Formula & Space group & Case & Theory & Result \\
\hline
Co2Ta & Fd-3m, No. 227 & ε_[111] = -1.5%, uniaxial & PBEsol & magnetization M 0.2 μ_B/atom \\
Al3CoNi2 & P3m1, No. 156 & - & MACE-MPA-0 (machine-learned potential) & softest optical mode frequency at q = 0 (negative if unstable) 66.00 cm-1 \\